{"formula": "sodium aurate(100) surface", "sg": "Cmcm", "case": "9.0 Å thick film", "xc": "HISS", "conduction band minimum below the vacuum level [eV]": 2.9}